First-principles data

Q: What does PBEsol give for C1 N1 Nb1 Ta1 (R3̄m) (R3̄m-ordered, unlike-pair fraction 12%)?
A: The volume per atom is 11 A^3/atom.

Task: estimate the HSEsol result for rutile SnO₂ ((110) biaxial strain, ε = +2.4%) (remark: doubtful: it includes the strain energy of another functional's geometry).
Answer: ΔE vs. the undeformed cell 41.73 meV/atom